Computed values

NbSeTa (space group P4mm, No. 99), P4mm atomic arrangement with 27% mixed pairs | HSE06+D3(BJ) (remark: doubtful: it includes the strain energy of another functional's geometry) | energy relative to the P4mm ordering with 54% unlike pairs 2.937 meV/atom